Cd$_3$ZnTe$_2$Se$_2$ (Cmm2, #35) by GGA-PBE → shear modulus (Hill average) 15.93 GPa, Young's modulus (Hill average) 42.41 GPa, highest zone-centre vibration of the computed cell 169.6 cm⁻¹, energy of mixing from Cd3ZnSe4 and Cd3ZnTe4 in the P-43m structure 14.87 meV/atom, Poisson's ratio (Hill average) 0.331, longitudinal speed of sound in a polycrystal 3.412 km/s